{"compound": "orthorhombic AlB7N8", "space_group": "Cmm2", "system": "uniaxial strain ε = -1% along [100]", "method": "LDA", "calculated smallest direct gap [eV]": 3.857}
{"compound": "tetragonal InPS4", "space_group": "I-4", "method": "TPSS", "energy of formation [eV per atom]": -0.37}